We ran PET-OMAD-S (machine-learned potential) on a 2D sheet of ZrSn2PtSe8 (+2.25% biaxial strain in its plane) and found that its energy difference ΔE with respect to the unstrained lattice is 8.334 meV/atom and its mean in-plane stress (σxx + σyy)/2 (negative in compression) is 1.398 N/m.

When Ba2TiMoO6 [#123] (-0.5% biaxial strain in the (001) plane) is calculated with PET-OMAD-S (machine-learned potential), the energy difference ΔE with respect to the unstrained lattice is 0.724 meV/atom and the avg. in-plane stress (+ = tension) is -1.842 GPa.

We ran PBE+D3(BJ) on 2H-WSe2 [P63/mmc] (-1.5% biaxial strain in the (0001) plane) and found that its energy difference ΔE with respect to the unstrained lattice is 6.868 meV/atom and its avg. in-plane stress (+ = tension) is -3.715 GPa.

When Mg2CdZn3O6 [#146] (-1.2% uniaxial strain along [0001]) is calculated with GGA-PBEsol, the energy difference ΔE with respect to the unstrained lattice is 0.508 meV/atom and the uniaxial stress σ (positive in tension) is -1.161 GPa.

When Ba2ZrTiO6 [#225] (+1% biaxial strain in the (001) plane) is calculated with rigid-ion Morse (force field), the energy difference ΔE with respect to the unstrained lattice is 2.231 meV/atom and the avg. in-plane stress (+ = tension) is 2.560 GPa.

When NbCo2Pt [P4/mmm] (-1% uniaxial strain along [110]) is calculated with PET-OMat-S (machine-learned potential), the energy difference ΔE with respect to the unstrained lattice is 1.467 meV/atom and the uniaxial stress σ (positive in tension) is -3.502 GPa.

When RbAu [#221] (-1.5% biaxial strain in the (001) plane) is calculated with GGA-PBEsol, the energy difference ΔE with respect to the unstrained lattice is 1.092 meV/atom and the avg. in-plane stress (+ = tension) is -0.346 GPa.

When GdRu2Ge2 [#139] (-1% biaxial strain in the (001) plane) is calculated with SevenNet-0 (machine-learned potential), the energy difference ΔE with respect to the unstrained lattice is 2.158 meV/atom and the avg. in-plane stress (+ = tension) is -1.812 GPa.

When CuPt-type GaAs0.5Sb0.5 (-2.25% biaxial strain in the (0001) plane, other dimensions held) is calculated with PET-OMat-S (machine-learned potential), the energy difference ΔE with respect to the unstrained lattice is 11.40 meV/atom and the avg. in-plane stress (+ = tension) is -3.137 GPa.

When AlN [Fm-3m] (+2% biaxial strain in the (111) plane) is calculated with GGA-PBEsol, the energy difference ΔE with respect to the unstrained lattice is 14.09 meV/atom and the avg. in-plane stress (+ = tension) is 13.31 GPa.

When Y3Si6N11 [P4bm] (+3% biaxial strain in the (001) plane, other dimensions held) is calculated with MACE-MPA-0+D3(BJ) (machine-learned potential), the energy difference ΔE with respect to the unstrained lattice is 24.51 meV/atom and the avg. in-plane stress (+ = tension) is 10.53 GPa.

We ran MACE-MPA-0 (machine-learned potential) on Hf2NbN3 [#139] (-2.4% uniaxial strain along [001]) and found that its energy difference ΔE with respect to the unstrained lattice is 10.06 meV/atom and its uniaxial stress σ (positive in tension) is -12.18 GPa.

When Nd2NiO4 [#139] (+2% biaxial strain in the (110) plane, other dimensions held) is calculated with PET-OMat-S (machine-learned potential), the energy difference ΔE with respect to the unstrained lattice is 10.68 meV/atom and the avg. in-plane stress (+ = tension) is 5.829 GPa.

When a sheet of WMoSe4 (-1.2% biaxial strain in its plane) is calculated with SevenNet-0 (machine-learned potential), the energy difference ΔE with respect to the unstrained lattice is 3.923 meV/atom and the mean in-plane stress (σxx + σyy)/2 (negative in compression) is -1.682 N/m.

When zinc-blende HfC [#216] (+1.5% uniaxial strain along [001]) is calculated with PET-OMat-S+D3(BJ) (machine-learned potential), the energy difference ΔE with respect to the unstrained lattice is 0.793 meV/atom and the uniaxial stress σ (positive in tension) is 1.242 GPa.

We ran MACE-MPA-0+D3(BJ) (machine-learned potential) on InScZnO4 [#160] (+3% uniaxial strain along [1-100]) and found that its energy difference ΔE with respect to the unstrained lattice is 4.761 meV/atom and its uniaxial stress σ (positive in tension) is 4.033 GPa.